First-principles data

Task: estimate the PET-MAD-S 1.6 (machine-learned potential) result for In3Ga3N2As4 [P3m1].
Answer: stiffness matrix element C44 32.00 GPa, Hill-averaged Poisson ratio 0.283, Vickers hardness predicted by an empirical model 5.949 GPa, longitudinal wave speed c_L in a polycrystal 4.730 km s⁻¹, polycrystalline transverse sound velocity 2.603 km s⁻¹ and θ_D from elastic constants 313.2 K

Q: What does HSE06 give for Sr₂ScAuO₆ [Fm3̄m] (remark: doubtful: the result may have an error that comes from the set-up or the analysis)?
A: The electron effective mass is 0.50 m0.

Task: estimate the WC result for Cr₂Al [P3̄m1] (spin spiral with a rotation angle of 120°).
Answer: magnetic moment 0.00 μB per atom

Task: estimate the HISS result for CsGeBiI₆ [P312].
Answer: volume per atom 51.2 Å3/atom

Task: estimate the SevenNet-0 (machine-learned potential) result for MoPt5Cu4 [P4/mmm].
Answer: bulk modulus B 212 GPa

Task: estimate the HSE06 result for MgAg2SiTe3S [P1].
Answer: formation energy from the elements -0.47 eV/atom

Task: estimate the PBEsol result for Cu₃SbTe₄ [P4̄3m].
Answer: computed band-gap energy 0.00 eV

Task: estimate the PBEsol result for Co₂AgAl₃ [P3m1].
Answer: magnetic moment 0.52 μB per atom

Q: What does r2SCAN+D4 give for La₂BiAs [P4/mmm]?
A: The formation energy from the elements is -1.51 eV/atom.

Q: What does HSE06 give for Mg₃HgZnS₅ [R3m] (at the lattice parameters of Cd₃HgZnS₅)?
A: The computed lowest direct bandgap is 2.057 eV.

Q: What does PET-MAD-S 1.6 (machine-learned potential) give for Ba₂Ga₃Al₄Ge [P4̄m2] (+3% isotropic strain within the (001) plane)?
A: The volume per atom is 23.6 Å3/atom.

In experiments on MnGaGe (Cu2Sb type, P4/nmm), the ordered moment is 1.66 μB (for Mn, M(I) site).
Task: estimate the AM05 result for MnGaGe [P4/nmm] (spins ferromagnetic) (remark: doubtful: the result may owe much to the strain of another method's geometry).
Answer: maximum site-projected spin moment 2.365 μB

Task: estimate the PBEsol result for dilead molybdate [I4mm].
Answer: computed lowest direct bandgap 2.322 eV

Task: estimate the PET-OMat-S+D3(BJ) (machine-learned potential) result for C₁₀H₁₀Cl₂CdN₆O₂ [P1̄] (-1.2% isotropic strain within the (001) plane).
Answer: volume per atom 10.5 Å3/atom

Q: What does rev-vdW-DF2 give for gold(III) chloride [P2₁/c] ((001)-plane biaxial strain: +1%, cell clamped out of plane) (remark: doubtful)?
A: The directional harmonic mean hole mass ⟨1/m_h*⟩⁻¹ is 1.998 m0.

Q: What does r2SCAN give for La4PdPt3Si4 [P1] (C2 order)?
A: The a-axis lattice constant is 6.046 angstrom, the length of lattice vector b is 6.049 angstrom, the lattice parameter c is 7.904 angstrom, the mass density is 8.452 g/cc and the average nearest-neighbor distance is 2.695 angstrom.